Calculated properties

formula & space group & case & method & remark & result \\
\hline
high-pressure clinoenstatite (MgSiO3) & C2/c & Sb substituting for Si, 25% Sb & TASK & - & total magnetization of the cell 0.995 μB; highest spin moment of any atom 0.250 μB \\
tetragonal In₂BP₃ & I4̄m2 & Fe(In) center, substitution level 1/10 & r²SCAN & doubtful & total magnetization of the cell 0.999 μB \\
zinc-blende gallium monoarsenide & - & W(Ga) center, substitution level 1/16 & r²SCAN & - & total magnetization of the cell 1 μB; highest spin moment of any atom 0.700 μB \\
BaSbAsO6 & P312 & neutral H interstitial, 27-atom cell & GGA-PBEsol & - & total magnetization of the cell 1 μB; highest spin moment of any atom 0.174 μB \\
orthorhombic magnesium orthovanadate (Mg₃V₂O₈) & Cmce & Hf(V) center, substitution level 1/4 & r²SCAN & - & total magnetization of the cell 1 μB; highest spin moment of any atom 0.331 μB \\
NaCNS & Pnma & P substituting for S, 1 in 8 & r²SCAN & - & total magnetization of the cell 1 μB; highest spin moment of any atom 0.198 μB \\
BaPtTe & P63/mmc & neutral O interstitial, 24-atom cell & HSE & doubtful & total magnetization of the cell 0.247 μB; highest spin moment of any atom 0.020 μB \\
triclinic barium cadmium diphosphate (BaCdP₂O₇) & P1̄ & N(O) center (site 2 of 7), substitution level 1/28 & r²SCAN+D3(BJ) & - & total magnetization of the cell 1 μB; highest spin moment of any atom 0.557 μB \\
Ca4Al6O13 & I-43m & Ti substituting for Al, 1 in 12 & LAK & - & total magnetization of the cell 0.926 μB; highest spin moment of any atom 0.806 μB \\
rhombohedral Li₂CaPbCl₆ & R3 & neutral Ca(Li) center (site 2 of 2), 30-site supercell & LDA & - & total magnetization of the cell 1 μB; highest spin moment of any atom 0.489 μB \\
cubic CuInAl₄O₈ & F4̄3m & neutral Cu(In) center, 56-site supercell & PBEsol+SOC & - & total magnetization of the cell 1.95 μB; highest spin moment of any atom 0.357 μB; largest absolute orbital contribution to an atom's magnetic moment 0.139 μB \\
triclinic K₃Ag₃Os₃I₂Cl₁₆ & P1 & large pair separation & GGA-PBEsol & - & total magnetization of the cell 6 μB; highest spin moment of any atom 1.119 μB; pairwise interaction energy ΔE_int (positive = repulsive) -0.002 eV \\
CuAu-type copper indium disulfide & - & Pt(In) center, substitution level 1/8 & mTASK & doubtful: the moment doesn't fit the electron count, so bands are partly filled on this k-mesh & total magnetization of the cell 1.899 μB; highest spin moment of any atom 0.736 μB \\
spinel GeCu2O4 & I41/amd & Se substituting for Cu, 1 in 8 & BEEF-vdW & not the ground state; doubtful: the moment doesn't fit the electron count, so bands are partly filled on this k-mesh & total magnetization of the cell 6.848 μB; highest spin moment of any atom 0.587 μB \\
ilmenite zinc tin trioxide & - & Au(Sn) center, substitution level 1/8 & GGA-PBEsol & - & total magnetization of the cell 1 μB; highest spin moment of any atom 0.331 μB \\
triclinic K₂Cu₃Se₄O₁₂ & P1̄ & neutral V(O) center (site 3 of 6), 42-site supercell & r²SCAN & doubtful: the moment doesn't fit the electron count, so bands are partly filled on this k-mesh & total magnetization of the cell 5.733 μB; highest spin moment of any atom 0.697 μB \\
orthorhombic Ga₅P₃As₂ & Imm2 & neutral V(P) center (site 2 of 2), 50-site supercell & AK13 & - & total magnetization of the cell 1.002 μB; highest spin moment of any atom 0.311 μB \\
monoclinic Cd₅HgS₆ & P2 & Bi(S) center (next to 4 Cd), substitution level 1/12 & GGA-PBEsol & doubtful & total magnetization of the cell 0.248 μB; highest spin moment of any atom 0.073 μB \\
orthorhombic sodium hydroselenide (NaHSe) & Ama2 & P(Se) center, substitution level 1/16 & TASK & - & total magnetization of the cell 0.998 μB; highest spin moment of any atom 0.393 μB \\
orthorhombic ZnInNO & Pca2₁ & neutral V(In) center, 32-site supercell & EV93 & - & total magnetization of the cell 3.001 μB; highest spin moment of any atom 0.552 μB \\
Ti₂GaC MAX phase & P6₃/mmc & Fe(Ga) center, substitution level 1/8 & r²SCAN & doubtful & total magnetization of the cell 1.475 μB \\
orthorhombic CaTiO3 & Pnma & Bi substituting for Ti, 1 in 8 & RS-DDH & doubtful & total magnetization of the cell 0.500 μB; highest spin moment of any atom 0.086 μB \\
monoclinic CrSeI & P2₁/m & Sb(Se) center, substitution level 1/8 & vdW-DF-cx+U & doubtful: the moment doesn't fit the electron count, so bands are partly filled on this k-mesh & total magnetization of the cell 23.53 μB; highest spin moment of any atom 3.430 μB \\
Cd3SeTe2 & P63mc & Sb substituting for Te (site 2 of 2), 1 in 12 & r²SCAN+D3(BJ) & doubtful: the moment doesn't fit the electron count, so bands are partly filled on this k-mesh & total magnetization of the cell 0.536 μB; highest spin moment of any atom 0.133 μB \\
trigonal Nb₂Pt₃S₆Se₄ & P3m1 & Cr(Nb) center (next to 6 S), substitution level 1/6 & rVV10 & doubtful & total magnetization of the cell 1.863 μB \\
trigonal NaSrVF₆ & P312 & neutral native vanadium interstitial, 27-site supercell & r²SCAN+D3(BJ)-ATM & - & total magnetization of the cell 11 μB; highest spin moment of any atom 2.439 μB \\
rock-salt burnt lime & Fm3̄m & Ag(Ca) center, substitution level 1/27 & r²SCAN+D4 & - & total magnetization of the cell 1 μB; highest spin moment of any atom 0.334 μB \\
cubic Cu₆ZnO₈ & Fm3̄m & Mn(Zn) center, substitution level 1/4 & LDA+U & doubtful & total magnetization of the cell 5.112 μB \\
M'-yttrium orthotantalate & - & Sc(Ta) center, substitution level 1/4 & r²SCAN+rVV10 & - & total magnetization of the cell 2 μB; highest spin moment of any atom 0.707 μB \\
rhombohedral Na₃MoO₃F₃ & R3 & neutral V(Na) center (site 3 of 3), 30-site supercell & DD-r²SCANH & - & total magnetization of the cell 1 μB; highest spin moment of any atom 0.462 μB \\
layered LiRhO₂ & R3̄m & Mg(Li) center, substitution level 1/13 & r²SCAN+rVV10 & doubtful & total magnetization of the cell 0.926 μB \\
zircon-type ZrSiO₄ & - & Mg(Si) center, substitution level 1/6 & r²SCAN & - & total magnetization of the cell 1.999 μB; highest spin moment of any atom 0.294 μB \\